Simulation summary

| compound | symmetry | case | theory | remark | result |
|---|---|---|---|---|---|
| cubic intermetallic CeNi4Cd | F-43m | +1.5% [001] uniaxial strain, lateral dimensions fixed | PET-OMat-S (machine-learned potential) | - | total energy per atom referenced to zero strain 1.805 meV atom⁻¹; uniaxial stress (+ tensile, − compressive) 2.573 GPa |
| hexagonal WTiSe2Te2 | P-6m2 | +0.5% (0001) biaxial strain | rev-vdW-DF2 | - | total energy per atom referenced to zero strain 0.539 meV atom⁻¹; mean in-plane stress (negative in compression) 0.748 GPa |
| Ta2O5 | Cmmm | -1% biaxial strain in the (100) plane | PET-OMat-S+D3(BJ) (machine-learned potential) | - | total energy per atom referenced to zero strain 4.227 meV atom⁻¹; mean in-plane stress (negative in compression) -4.872 GPa |
| Zr4SSe7 | - | 2D form, biaxial strain ε_∥ = -1.5% | r2SCAN | - | total energy per atom referenced to zero strain 5.228 meV atom⁻¹; mean in-plane 2D stress (positive = tensile) -1.384 N/m |
| K2SbNbO6 | Pmm2 | -2% biaxial strain in the (100) plane | PBEsol | - | total energy per atom referenced to zero strain 12.66 meV atom⁻¹; mean in-plane stress (negative in compression) -8.567 GPa |
| orthorhombic KCu2NbSe4 (potassium copper niobium selenide) | Ama2 | -2.4% (001) biaxial strain | PBE | - | total energy per atom referenced to zero strain 4.254 meV atom⁻¹; mean in-plane stress (negative in compression) -1.022 GPa |
| monoclinic Sn2GeSi3N8 | Pm | -3% (001) biaxial strain | PBEsol | - | total energy per atom referenced to zero strain 18.77 meV atom⁻¹; mean in-plane stress (negative in compression) -8.250 GPa |
| rhombohedral intermetallic Pt3NiAl4 | R3 | under uniaxial strain of +2% in the [1-100] direction | PET-MAD-S 1.6 (machine-learned potential) | - | total energy per atom referenced to zero strain 3.453 meV atom⁻¹; uniaxial stress (+ tensile, − compressive) 3.827 GPa |
| δ-MoN | P6_3mc | under uniaxial strain of -1% in the [0001] direction | MACE-MPA-0 (machine-learned potential) | - | total energy per atom referenced to zero strain 1.821 meV atom⁻¹; uniaxial stress (+ tensile, − compressive) -5.877 GPa |
| GaTe | - | sheet, +2% uniaxial strain in its plane, at right angles to a shortest lattice vector | MACE-MPA-0+D3(BJ) (machine-learned potential) | - | total energy per atom referenced to zero strain 1.589 meV atom⁻¹; uniaxial stress as force per unit width (positive for tension) 0.631 N/m |
| monoclinic intermetallic AgCu4 | C2/m | +1% (100) biaxial strain | EAM (force field) | - | total energy per atom referenced to zero strain 1.140 meV atom⁻¹; mean in-plane stress (negative in compression) 1.260 GPa |
| rhombohedral PbB2GeO6 | R-3 | -0.5% (0001) biaxial strain | PBE | - | total energy per atom referenced to zero strain 0.524 meV atom⁻¹; mean in-plane stress (negative in compression) -1.298 GPa |
| Cd2ZnTe3 | I-4m2 | -3% biaxial strain in the (001) plane, other dimensions held | Stillinger-Weber (force field) | - | total energy per atom referenced to zero strain 19.79 meV atom⁻¹; mean in-plane stress (negative in compression) -3.449 GPa |
| BaSrHfSnO6 | Pmmm | +0.8% uniaxial strain along [010] | r2SCAN+SOC | - | total energy per atom referenced to zero strain 0.699 meV atom⁻¹; uniaxial stress (+ tensile, − compressive) 2.008 GPa |
| antiperovskite Ca3SnO | Pm-3m | (001) plane strained biaxially by +1.5%, remaining dimensions unchanged | PBEsol | - | total energy per atom referenced to zero strain 4.312 meV atom⁻¹; mean in-plane stress (negative in compression) 2.074 GPa |
| Ag2Cu2OS | Cmm2 | -2% uniaxial strain along [100] | SevenNet-l3i5 (machine-learned potential) | doubtful: it relaxed to a cell whose proportions differ from the given one's by over 8% | total energy per atom referenced to zero strain 0.477 meV atom⁻¹; uniaxial stress (+ tensile, − compressive) -0.425 GPa |
| trigonal HgCd7S6Te2 | P3m1 | +2% (0001) biaxial strain | PBE+D3(BJ) | - | total energy per atom referenced to zero strain 5.745 meV atom⁻¹; mean in-plane stress (negative in compression) 1.672 GPa |
| monoclinic Ta2MoVC4 (tantalum molybdenum vanadium carbide) | C2/m | +1% (001) biaxial strain | MACE-MPA-0 (machine-learned potential) | - | total energy per atom referenced to zero strain 4.286 meV atom⁻¹; mean in-plane stress (negative in compression) 6.430 GPa |
| orthorhombic MgSeO4 | Cmcm | -1.5% (001) biaxial strain | PBEsol+D3(BJ) | - | total energy per atom referenced to zero strain 2.613 meV atom⁻¹; mean in-plane stress (negative in compression) -2.457 GPa |
| cubic Cu4NH | P-43m | -1.2% (001) biaxial strain | PBEsol | - | total energy per atom referenced to zero strain 0.432 meV atom⁻¹; mean in-plane stress (negative in compression) -0.514 GPa |
| baddeleyite-type HfO2 | - | -2% (001) biaxial strain | PBE | - | total energy per atom referenced to zero strain 12.22 meV atom⁻¹; mean in-plane stress (negative in compression) -8.204 GPa |
| Ba2TiSnO6 | P4/mmm | +2.4% uniaxial strain along [001], other dimensions held | PBE | - | total energy per atom referenced to zero strain 5.826 meV atom⁻¹; uniaxial stress (+ tensile, − compressive) 5.678 GPa |
| monoclinic Mg2Zn3O5 (magnesium zinc oxide) | Cm | +4.5% shear, axes [010] and [001] | MACE-MPA-0 (machine-learned potential) | - | total energy per atom referenced to zero strain 2.992 meV atom⁻¹; shear stress σ_s 1.716 GPa |
| monoclinic CoPdSi2 (cobalt palladium silicide) | P2_1 | (001) plane strained biaxially by +1.6%, remaining dimensions unchanged | PET-OMat-S (machine-learned potential) | - | total energy per atom referenced to zero strain 7.312 meV atom⁻¹; mean in-plane stress (negative in compression) 5.521 GPa |